First-principles data

Heusler Fe2CrSi by r2SCAN => heat of formation -0.07 eV atom⁻¹